First-principles data

1. c-silicon, complex of interstitial H and Au on a lattice site, charge -1, spin 1/2, about C1 symmetry, nucleus: Si with 4 Si at 2.36 to 2.37 Å, 3.81 Å from the atom with the most spin: PBEsol on HSE06 geometries (remark: the isotropic part lacks core polarization) isotropic ²⁹Si hyperfine coupling a -25.7 MHz, axial ²⁹Si hyperfine coupling b (A∥ = a + 2b) -4.23 MHz
2. a-SiO2 slab with 4.1 surface OH per nm², reaction O-[C3H9Si]* + ZrCl4 → O-ZrCl3* + [C3H9Si]Cl at a full inhibitor layer of (dimethylamino)trimethylsilane (bound by SiMe3(NMe2) + H* → SiC3H9* + C2H7N; 2.8 per nm²), less one molecule per cell,, 1.45 nm² slab cell, gas phase at 10 Pa: transition-state theory on optB88-vdW//r2SCAN+rVV10 (remark: not checked against measurements; one patch of a glass that a learned potential made; the slab has a lower form; with estimated vibrations) log10 of the net rate per site in s⁻¹, ignoring competing reactions (150 °C) -8.5, log10 of the net rate per site in s⁻¹, ignoring competing reactions (250 °C) -6.9, log10 of the net rate per site in s⁻¹, ignoring competing reactions (350 °C) -5.8
3. splitting of chemisorbed SiH2Br2 into adsorbed SiH2Br and a bromine adatom on Si-terminated MoSi2(112) with the tetragonal structure: harmonic transition-state theory on optB88-vdW//rev-vdW-DF2 (remark: the same calculation in rev-vdW-DF2 missed its lab check on barriers) log10 of the forward rate constant in s⁻¹ (200 °C) 9.2, log10 of the forward rate constant in s⁻¹ (300 °C) 9.7, log10 of the forward rate constant in s⁻¹ (400 °C) 10.1, log10 of the backward rate constant in s⁻¹ (300 °C, per site at unit coverages) -1.7, log10 of the reaction probability per collision from the gas (300 °C) -2.2
4. bare TiN(100) versus amorphous Si3N4 with 4.3 NH2 and 4.3 NH per nm², initial uptake of (1-ethyl-1,4-cyclohexadiene)(ethylbenzene)ruthenium after the inhibitor ethanol (100 Pa; a layer with a one-molecule gap in each cell wherever it stays), precursor at 10 Pa: transition-state theory on rev-vdW-DF2//r2SCAN+rVV10 (no better than guessing on published processes) (remark: this method missed its lab check on sticking probabilities; first steps on ideal surfaces, not a film's selectivity; one patch of a glass that a learned potential made; the limits are for a further step that takes 1 s or no time; the slab has a lower form; this approach missed its lab check on selectivity; uptake on Si3N4 is rough; uptake on TiN(100) may be too low) lower limit of log10 of the uptake rate on TiN(100) over that on Si3N4 (150 °C) -33.0, lower limit of log10 of the uptake rate on TiN(100) over that on Si3N4 (250 °C) -26.5, lower limit of log10 of the uptake rate on TiN(100) over that on Si3N4 (350 °C) -22.0, upper limit of log10 of the uptake rate on TiN(100) over that on Si3N4 (150 °C) -26.9, upper limit of log10 of the uptake rate on TiN(100) over that on Si3N4 (250 °C) -22.2, upper limit of log10 of the uptake rate on TiN(100) over that on Si3N4 (350 °C) -19.0
5. bare cubic TaN(100), distorted, O atom (bonded to Mo, and to Ta of the surface; one of 2 alike) of intact adsorbed MoO2Cl2, coverage 0.65 per nm²: RPBE ΔSCF on r2SCAN+rVV10 geometries (remark: not checked against measurements; the thin slab distorts; the surface is metastable, as it has a lower form; the slab is probably too thin, so it may be 0.4 eV off) core-level O 1s binding-energy shift (relative to O bonded to Mo in gaseous MoO2Cl2, after adding the adsorbate-free surface's work function) -4.93 eV
6. 4-formula-unit SrTiO3 perovskite supercell with 1 Ba substituted for Sr, (001) film at -2% biaxial strain, space group Cmm2, pseudocubic axes a ≤ b: r2SCAN+rVV10 (remark: not checked against measurements; for one orientation of the dopants; the cell is polar, so this may be a frozen ferroelectric's response; its symmetry isn't settled; omits the quantum motion that keeps real SrTiO3 non-polar; includes local shifts around the defects) ionic polarization from formal charges 22.7 μC/cm²
7. GaAs (space group F-43m), under a constant hydrostatic pressure of 8 GPa, in shear on (111) along [11-2], other stresses relaxed, stress and strain counted from the hydrostatic state: RPBE true shear stress (at 21% shear strain) 4.40 GPa, true shear stress (at 24.5% shear strain) 4.48 GPa, true shear stress (at 28% shear strain) 4.42 GPa, true shear stress (at 31.5% shear strain) 4.24 GPa
8. corundum (aluminum oxide), Mo substituting for Al, energetically preferred configuration in each charge state: r2SCAN (remark: the supercell may bias an open shell's anisotropy; not checked against measurements) lowest principal value of the elastic dipole (positive if it expands the crystal) (charge 0) 13.5 eV, middle principal value of the elastic dipole (positive if it expands the crystal) (charge 0) 15.6 eV, highest principal value of the elastic dipole (positive if it expands the crystal) (charge 0) 15.6 eV
9. pentaniobium trisilicide (space group I4/mcm): r2SCAN+rVV10//rev-vdW-DF2 harmonic enthalpy of formation at 298 K -0.750 eV/atom
10. zinc-blende aluminum arsenide (space group F-43m), Ge substituting for As, [defect] = 1×10²⁰ cm⁻³, q = -1, ignoring scattering from mobile carriers: PBEsol (partly with r2SCAN force constants) + T-matrix and Boltzmann transport (remark: the same calculation in r2SCAN missed its lab check on dopants that give free carriers; the defect's scattering is probably a little low; the change in the bonds probably reaches beyond the atoms calculated) lattice thermal conductivity at 200 K 96.0 W/(m K), lattice thermal conductivity at 400 K 43.1 W/(m K), lattice thermal conductivity at 600 K 26.4 W/(m K)
11. gaseous AsH2(tBu), name: (tert-butyl)arsine: binary-encounter-Bethe (BEB) theory on Hartree-Fock orbitals with an ωB97M-V threshold (remark: not checked against measurements) total electron-impact ionization cross section at 70 eV 15.2 Å², total electron-impact ionization cross section at 100 eV 14.6 Å², total electron-impact ionization cross section at 200 eV 11.3 Å², total electron-impact ionization cross section at 500 eV 6.48 Å², total electron-impact ionization cross section at 1000 eV 3.89 Å²
12. Ar + Ti system (two neutral atoms in free space), lowest-energy state found, ratio of the interatomic potential to the unscreened nuclear repulsion: scalar-relativistic r2SCAN (remark: not checked against measurements) screening function (0.2 Å apart) 0.270, screening function (0.25 Å apart) 0.216, screening function (0.3 Å apart) 0.171, screening function (0.35 Å apart) 0.137, screening function (0.4 Å apart) 0.111, screening function (0.45 Å apart) 0.0909
13. AlMe2Cl adsorbed on hydroxylated anatase TiO2(001), with 4.7 terminal OH per nm², molecular adsorption, coverage 0.78 nm⁻²: r2SCAN+rVV10 (remark: not checked against measurements; the real surface's reconstruction is left out; at best metastable, as a reacted form is lower in r2SCAN+rVV10) adsorption energy (against half a free [AlMe2Cl]2 molecule) -0.95 eV
14. monoclinic hafnia, complex of interstitial H and Al substituting for Hf, charge +1, spin 1/2, about C1 symmetry, nucleus: O with 3 Hf at 2.05 to 2.15 Å, 2.61 Å from the atom with the most spin: r2SCAN on HSE06 geometries (remark: a lower, rearranged state exists; in a test radical the isotropic part was over 25% off the all-electron value) isotropic ¹⁷O hyperfine coupling a -17.4 MHz, axial ¹⁷O hyperfine coupling b (A∥ = a + 2b) -17.3 MHz
15. amorphous SiO2 containing one OH for every six silicon atoms (simulated as Si36O75H6), one H2 molecule, bottleneck of the migration path in one cell (ring of 10 Si, 10 O), centred 1.65 Å from the nearest unperturbed host atom, with a shortest contact of 2.01 Å between H and H: rev-vdW-DF2 on r2SCAN+rVV10 geometries (remark: not checked against measurements; the glass is a bond-switching model) barrier to permeation (highest point of the easiest path through the glass, relative to the free gas) 0.48 eV, barrier to diffusion (highest point of the easiest path through the glass, relative to the lowest site) 0.61 eV
16. reaction Ni(CH2CHCH2)(Cp)* + H* → Ni(Cp)* + CH3CHCH2* on Ni/Si-terminated NiSi(111): harmonic transition-state theory on r2SCAN+rVV10//rev-vdW-DF2 (remark: the same calculation in rev-vdW-DF2 missed its lab check on barriers; the barrier may be far too high, as the path may not begin at the reactant's lowest pose; only an estimate, as no saddle converged) log10 of the forward rate constant in s⁻¹ (200 °C, per site at unit coverages) -1.7, log10 of the forward rate constant in s⁻¹ (300 °C, per site at unit coverages) 0.9, log10 of the forward rate constant in s⁻¹ (400 °C, per site at unit coverages) 2.8, log10 of the backward rate constant in s⁻¹ (300 °C, per site at unit coverages) -17.4